Calculated properties

crystal, system, theory, remark, result
bare (111) face of copper, "bis(diethylamino)silane adsorbed on a full inhibitor layer of aniline (bound by aniline → C6H6N* + ½ H2; 5.4 per nm²), less one molecule per cell,, surface cell area 1.48 nm², p = 10 Pa", transition-state theory on optB88-vdW//r²SCAN+rVV10, not checked against measurements; with estimated vibrations, "log10 of the equilibrium fractional coverage by the intact molecule, ignoring reactions (250 °C) -8.1"
"Si(100)-(2×1), with one H on each dimer atom, carrying the product of Si-H* + MoO2Cl2 → Si-MoO2Cl* + HCl (with one of its O inserted into a bond of the surface)", "reaction MoOCl(μ-O)* + H2 → MoHO(μ-O)* + HCl, 1.18 nm² cell, gas at 10 Pa", transition-state theory on HSE06-D3(BJ)//r²SCAN+rVV10, not checked against measurements; a barrierless path may exist; a lower path may exist; a spin crossing wasn't calculated; a structure isn't fully relaxed; the precursor's own reaction is doubtful, log10 of the reaction probability per collision (250 °C) -13.4
bare Ru(0001), "bis(ethylcyclopentadienyl)ruthenium adsorbed on a full inhibitor layer of butylsilane (bound by SiH3(nBu) → SiC4H10* + H2; 6.3 per nm²), less one molecule per cell,, 1.57 nm² cell", transition-state theory on r²SCAN+rVV10, not checked against measurements; the reference layer relaxed to a lower form; with estimated vibrations, log10 of the rate constant of molecular desorption in s⁻¹ (150 °C) 11.9
bare (110) face of tantalum, "full inhibitor layer of aniline (bound by aniline → C6H6N* + ½ H2), A = 1.23 nm², θ = 2.4 molecules nm⁻²", r²SCAN+rVV10, -, diameter of the widest opening once the most weakly held molecule is removed 4.9 Å; fraction of the surface covered by the molecules' van der Waals spheres 0.88; diameter of the widest opening 1.6 Å; mean height of the molecules' top atoms above the surface 3.1 Å
(110) face of molybdenum with a half monolayer of atomic oxygen adsorbed in threefold hollow positions (2×1 periodicity), "reaction Hf(NMe2)4 → C8H23HfN4* + H* (by C-H scission, on the surface's metal atoms; Hf(NMe2)4 = tetrakis(dimethylamido)hafnium) at a full inhibitor layer of butanethiol (bound by BuSH → C4H9S* + ½ H2; 5.0 per nm²), less one molecule per cell,, surface cell area 1.82 nm², p = 10 Pa", transition-state theory on rev-vdW-DF2//r²SCAN+rVV10, "not checked against measurements; a product has no bond to the surface, and might desorb; an unconfirmed saddle; the inhibitors move aside, over an unknown barrier; the reference layer relaxed to a lower form; with estimated vibrations", log10 of the reverse rate constant in s⁻¹ (250 °C) 8.8
AlN(0001) surface (3/4 ML NH2 + 1/4 ML NH3 atop Al) bearing N-MoOCl3* formed from N-H* and MoOCl4 with release of HCl, "reaction MoOCl3* + H2 → MoHCl3(OH)*, surface cell area 1.00 nm², p = 10 Pa", transition-state theory on r²SCAN+rVV10, not checked against measurements; the polar slab has an unscreened field; the precursor's own reaction is doubtful; with estimated vibrations, log10 of the prefactor of the reaction from the adsorbed state in s⁻¹ (250 °C) 10.7; log10 of the rate constant of the reaction from the adsorbed state in s⁻¹ (250 °C) -7.6
bare (110) face of tungsten, "reaction C4H9S* → C4H9* + S* at a full inhibitor layer of butanethiol (bound by BuSH → C4H9S* + ½ H2; 6.1 per nm²), 1.48 nm² surface unit cell", r²SCAN+rVV10, this method missed its lab check on layers' densities and losses; the products may lie far above their lowest places, reaction energy (to the adsorbed products) -0.39 eV
OH-terminated a-WO3 (4.1 OH/nm²) as a model for tungsten native oxide, "reaction O-H* + MoO2Cl2 → O-MoO2Cl* + HCl at a full inhibitor layer of butylphosphonic acid (bound by BuPO3H2 + OH* → PC4H10O3* + H2O; 1.4 per nm²), 1.46 nm² surface unit cell", HSE06-D3(BJ)//r²SCAN+rVV10, not checked against measurements; one patch of a glass that a learned potential made, reaction energy (from the separated reactants to the adsorbed products) -0.45 eV; reaction energy (from the separated reactants to the separated products) -0.01 eV
a-SiO2 (4.1 OH nm⁻²) bearing O-Ru(cymene)(chd·H)* from O-H* + Ru(cymene)(chd) → O-Ru(cymene)(chd·H)*, "H2 adsorbed, 1.45 nm² surface unit cell", transition-state theory on optB88-vdW//r²SCAN+rVV10, not checked against measurements; one patch of a glass that a learned potential made; the precursor's own reaction is doubtful; the slab has a lower form, Arrhenius activation energy of molecular desorption (250 °C) 0.11 eV; log10 of the rate constant of molecular desorption in s⁻¹ (150 °C) 10.8; log10 of the rate constant of molecular desorption in s⁻¹ (250 °C) 11.0; log10 of the rate constant of molecular desorption in s⁻¹ (350 °C) 11.2; log10 of the rate constant of molecular desorption in s⁻¹ (450 °C) 11.3
"H/Si0.5Ge0.5(100)-(2×1) (two H per dimer, one on each atom)", "reaction Ge-H* + Ru(dmbd)(CO)3 → Ge-Ru(CO)3(dmbd·H)* (Ru(dmbd)(CO)3 = tricarbonyl(2,3-dimethylbutadiene)ruthenium), 1.22 nm² surface unit cell", r²SCAN+rVV10, not checked against measurements; one random arrangement of the alloy, reaction energy (from the separated reactants to the adsorbed products) -0.47 eV
"hydroxylated monoclinic ZrO2(-111), with 4.5 bridging OH per nm², carrying the product of Ru(acac)2(CO)2 → Ru(acac)(CO)2* + acac*", "H2 adsorbed, 1.33 nm² cell", transition-state theory on HSE06-D3(BJ)//r²SCAN+rVV10, not checked against measurements; the precursor's own reaction is doubtful, Arrhenius activation energy of molecular desorption (250 °C) 0.02 eV; log10 of the rate constant of molecular desorption in s⁻¹ (150 °C) 12.4; log10 of the rate constant of molecular desorption in s⁻¹ (250 °C) 12.5; log10 of the rate constant of molecular desorption in s⁻¹ (350 °C) 12.5; log10 of the rate constant of molecular desorption in s⁻¹ (450 °C) 12.5
a-Si3N4 with 4.3 F/nm² and 4.3 NH/nm², "bis(ethylbenzene)molybdenum adsorbed, surface cell area 1.16 nm², p = 10 Pa", transition-state theory on rev-vdW-DF2//r²SCAN+rVV10, not checked against measurements; a structure isn't fully relaxed; crowded by its periodic images; one patch of a glass that a learned potential made; the slab has a lower form, "log10 of the equilibrium fractional coverage by the intact molecule, ignoring reactions (250 °C) -6.9"
bare (100) face of TiN, "reaction [C5H7O2]* + Ru(cymene)(chd) → [C5H7O2]Ru(cymene)* + chd (Ru(cymene)(chd) = (1,3-cyclohexadiene)(p-cymene)ruthenium) at a full inhibitor layer of acetylacetone (enol) (bound by Hacac → C5H7O2* + ½ H2; 3.4 per nm²), 1.78 nm² surface unit cell", rev-vdW-DF2//r²SCAN+rVV10, "not checked against measurements; from a constrained structure, not a true saddle", transition-state energy (relative to the separated reactants) 4.97 eV
bare (111) face of rhodium, "MoO2Cl2 adsorbed on a full inhibitor layer of (dimethylamino)trimethylsilane (bound by SiMe3(NMe2) → SiC5H14N* + ½ H2; 2.0 per nm²), 0.99 nm² surface unit cell", optB88-vdW//r²SCAN+rVV10, not checked against measurements; its electronic state is in doubt; r2SCAN+rVV10's magnetism here may be an artefact, molecular adsorption energy (negative if bound) -1.72 eV
OH-terminated amorphous HfO2 (6.7 OH nm⁻²), "reaction Hf(NMe2)4 → HfC8H24N4(H)* (in which the surface's O-H bond parts, with what it took from the surface in brackets; Hf(NMe2)4 = tetrakis(dimethylamido)hafnium) at a full inhibitor layer of benzoic acid (bound by PhCOOH + OH* → C7H5O2* + H2O; 5.0 per nm²), surface cell area 1.19 nm², p = 10 Pa", transition-state theory on optB88-vdW//r²SCAN+rVV10, "not checked against measurements; a surface atom is drawn up, over an unknown barrier; from a constrained structure, not a true saddle; one patch of a glass that a learned potential made; with estimated vibrations", Arrhenius activation energy of the reaction from the adsorbed state (250 °C) 3.86 eV; log10 of the rate constant of the reaction from the adsorbed state in s⁻¹ (250 °C) -27.3; log10 of the reaction probability per collision (250 °C) -37.7
"native oxide of molybdenum, modeled as amorphous MoO3 with 4.1 OH per nm²", "MoCl5 adsorbed on a full inhibitor layer of butylphosphonic acid (bound by BuPO3H2 + OH* → PC4H10O3* + H2O; 3.4 per nm²), less one molecule per cell,, 1.46 nm² surface unit cell", rev-vdW-DF2//r²SCAN+rVV10, not checked against measurements; includes a rearrangement of the surface; one patch of a glass that a learned potential made; the reference layer relaxed to a lower form, molecular adsorption energy (negative if bound) -0.94 eV
(0001)-oriented wurtzite ZnO with a hydroxyl-terminated surface carrying 5.6 bridged OH groups/nm², "reaction O-H* + MoF6 → O-MoF5* + HF (with that O pulled off the surface in the product's settled form), surface cell area 1.08 nm², p = 10 Pa", transition-state theory on rev-vdW-DF2//r²SCAN+rVV10, this method missed its lab check on sticking probabilities; the polar slab has an unscreened field; the saddle may be that of another motion, log10 of the reverse rate constant in s⁻¹ (250 °C) 9.8; log10 of the reaction probability per collision (250 °C) 0.0
bare (100) face of TiC, "bis(ethylcyclopentadienyl)ruthenium adsorbed, 1.21 nm² surface unit cell", RPBE//r²SCAN+rVV10, not checked against measurements, molecular adsorption energy (negative if bound) 0.51 eV
OH-terminated amorphous InGaZnO4 (6.9 OH nm⁻²), "reaction Ru(PhEt)(Et-chd) → Ru(PhEt)* + Et-chd (Ru(PhEt)(Et-chd) = (1-ethyl-1,4-cyclohexadiene)(ethylbenzene)ruthenium), surface cell area 1.16 nm², p = 10 Pa", transition-state theory on HSE06-D3(BJ)//r²SCAN+rVV10, r2SCAN+rVV10 missed its lab check on sticking probabilities; a lower path may exist; crowded by its periodic images; one patch of a glass that a learned potential made; the saddle may be that of another motion; the slab has a lower form; with estimated vibrations, "log10 of the net rate per site in s⁻¹, ignoring competing reactions (150 °C) -6.6; log10 of the net rate per site in s⁻¹, ignoring competing reactions (250 °C) -5.2; log10 of the net rate per site in s⁻¹, ignoring competing reactions (350 °C) -4.6; log10 of the net rate per site in s⁻¹, ignoring competing reactions (450 °C) -4.1"
"bare Mo(110) versus aminated monoclinic HfO2(001), with 3.8 bridging NH2 and 3.8 bridging OH per nm²", "initial uptake of Mo(CO)6 with no inhibitor, P_prec = 10 Pa", transition-state theory on optB88-vdW//r²SCAN+rVV10 (no better than guessing on published processes), "r2SCAN+rVV10 missed its lab check on sticking probabilities; first steps on ideal surfaces, not a film's selectivity; the limits are for a further step that takes 1 s or no time; the slab has a lower form; this approach missed its lab check on selectivity; uptake on Mo(110) may be too high", lower limit of log10 of the uptake rate on Mo(110) over that on nitrided HfO2 (150 °C) 6.1; lower limit of log10 of the uptake rate on Mo(110) over that on nitrided HfO2 (250 °C) 5.9; lower limit of log10 of the uptake rate on Mo(110) over that on nitrided HfO2 (350 °C) 5.8; upper limit of log10 of the uptake rate on Mo(110) over that on nitrided HfO2 (150 °C) 12.6; upper limit of log10 of the uptake rate on Mo(110) over that on nitrided HfO2 (250 °C) 11.0; upper limit of log10 of the uptake rate on Mo(110) over that on nitrided HfO2 (350 °C) 9.8
bare (0001) face of cobalt, "Mo(CO)6 adsorbed, 0.84 nm² surface unit cell", optB88-vdW//r²SCAN+rVV10, "not checked against measurements; a lower, reacted state exists", molecular adsorption energy (negative if bound) -2.15 eV
amorphous RuO2 film on Ru(0001) bearing 3.8 OH/nm² (model of the native oxide on Ru), "tetrakis(dimethylamido)hafnium adsorbed on a full inhibitor layer of aniline (bound by aniline + OH* → C6H6N* + H2O; 3.8 per nm²), 1.57 nm² surface unit cell", r²SCAN+rVV10, one patch of a glass that a learned potential made, shortest distance from the molecule's Hf to an inhibitor's H 3.06 Å; height of the precursor's Hf above the undisturbed layer's top heavy atom 2.2 Å; net Bader charge of the adsorbed molecule 0.02 e
"Cu2O(100) with 5.6 bridging OH per nm² (a model of copper's native oxide), carrying the product of Ru(C6H6)(chd) → C12H13Ru* + H* (by C-H scission, and then H2O leaves to the gas, taking the surface's OH with it)", "reaction Ru(chd)(C6H5)* + H2 → RuH(C6H5)(chd·H)*, 1.43 nm² cell", r²SCAN+rVV10, not checked against measurements; the precursor's own reaction is doubtful, "reaction energy (from the separated reactants to the adsorbed products, with the surface annealed) -0.38 eV"
OH-terminated hexagonal La2O3(0001) at a coverage of 10.0 OH nm⁻², "(cyclopentadienyl)tris(dimethylamido)hafnium adsorbed, 1.20 nm² surface unit cell", ωB97M-V//r²SCAN+rVV10, "not checked against measurements; includes a rearrangement of the surface; the slab has a lower form; the surface has many forms, and lower ones may exist", molecular adsorption energy (negative if bound) -1.41 eV